* NbSe5 (Cmcm): r²SCAN+rVV10 magnetic moment 0.0 μB/atom
* O6Sc2Sr3 (I4/mmm): DFT (r2SCAN) magnetic moment 0.0 μB/atom
* Ba16FO15 (Im-3m): r²SCAN0 magnetic moment 0.0 μB/atom
* Cu3MnTe4 (P-43m): DFT (r2SCAN) (remark: the magnetic order is undecided) magnetic moment 0.3 μB/atom
* B10Ba5Rh14 (Fmmm): DFT (r2SCAN) magnetic moment 0.0 μB/atom
* AsFe53 (R32): DFT (r2SCAN) magnetic moment 2.7 μB/atom
* Mg8O32P8ScSr3 (P3): PBE0 (remark: the magnetic order is undecided) magnetic moment 0.0 μB/atom
* TiMnAs2 (P-3m1): DFT (r2SCAN) magnetic moment 1.1 μB/atom